First-principles data

crystal  functional  remark  highest zone-center phonon frequency [cm-1]
NiAs-type CuSn  r2SCAN  without LO-TO splitting  229